Computed values

According to r²SCAN, an O vacancy with added F near the interface of HfO2/SiO2 on Si0.75Ge0.25(001) strained to Si (in a-SiO₂, 0.1 Å from Si₀.₇₅Ge₀.₂₅/SiO₂ interface 1 at the top Si₀.₇₅Ge₀.₂₅(001) surface) (remark: one site in one model; not checked against measurements) has a binding energy (positive if bound) relative to interstitial F 6.5 Å into the Si0.75Ge0.25 (Fermi level at the VBM of Si0.75Ge0.25) of 1.39 eV, a binding energy (positive if bound) relative to interstitial F 6.5 Å into the Si0.75Ge0.25 (Fermi level at mid-gap of Si0.75Ge0.25) of 1.40 eV and a binding energy (positive if bound) relative to interstitial F 6.5 Å into the Si0.75Ge0.25 (Fermi level at the CBM of Si0.75Ge0.25) of 1.62 eV.